First-principles data

Ni-In compound Ni₇In₃ in C2/m, (1 0 0) surface plane, 19.5 Å film by HSE → work function Φ 4.17 eV
LaIrPd in Imma by GGA-PBEsol → volume 18.8 A^3/atom